Simulation summary

Within DFT-PBEsol, Ge2TeS (space group Pm) is found to have a GeTe–GeS mixing energy (R3m endmembers as reference) of 57.56 meV per atom.